Simulation summary

r2SCAN run on InGa₃N₄ (P3m1, #156) finished: static relative permittivity = 10.9
r2SCAN run on Lu₃AlO₆ (Cmc2₁, #36) finished: static relative permittivity = 13.2
r2SCAN and HSE06 run on NiAs-type MnSe finished: static relative permittivity = 21.7 [measured: MnSe (α, Fm-3m): static permittivity 22.6 (infrared reflectivity dispersion analysis)]
r2SCAN run on Ag₂CdSiO₄ (I-4, #82) finished: static relative permittivity = 30.7